First-principles data

| Formula | System | Method | Remark | Threshold defect concentration (10% decrease in lattice thermal conductivity κ_lat, 300 K) [cm^-3] | Threshold defect concentration (50% decrease in lattice thermal conductivity κ_lat, 300 K) [cm^-3] |
|---|---|---|---|---|---|
| monoclinic Ga2O3 | Ba atom occupying a Ga lattice site (Ba_{Ga}), Ga(tet) site, charge state -1, excluding phonon-carrier scattering, isotropic average | r²SCAN + T-matrix and Boltzmann transport | this method missed its lab check on dopants that give free carriers; the defect's scattering is probably a little low | 8.6e+18 | 1.6e+20 |